Task: estimate the RPBE//r2SCAN+rVV10 result for an inhibitor layer of benzenethiol (bound by PhSH → C6H5S* + ½ H2) on pristine (100) surface of TiN (1.78 nm² supercell) (remark: r2SCAN+rVV10 missed its lab check on layers' densities and losses).
Answer: differential reaction energy per molecule between coverages of 0 and 0.6 nm⁻² -0.44 eV, differential reaction energy per molecule between coverages of 0.6 and 1.1 nm⁻² -0.33 eV, differential reaction energy per molecule between coverages of 1.1 and 1.7 nm⁻² -0.33 eV, differential reaction energy per molecule between coverages of 1.7 and 2.2 nm⁻² -0.37 eV, differential reaction energy per molecule between coverages of 2.2 and 2.8 nm⁻² 0.25 eV and differential reaction energy per molecule between coverages of 2.8 and 3.4 nm⁻² -0.15 eV

Q: What does BEEF-vdW on rev-vdW-DF2 geometries give for an ordered monolayer of the phosphonic acid C6H7O3P (R-PO(OH)2 → RPO3H* + ½ H2, R = phenyl) on bare Cu(111) surface (remark: not checked against measurements; a small difference, which magnifies errors)?
A: The reaction energy per additional molecule as coverage goes from 3.64 to 4.55 nm⁻² (negative if favourable) is -0.8 eV and the reaction energy per additional molecule as coverage goes from 4.55 to 5.21 nm⁻² (negative if favourable) is 3.9 eV.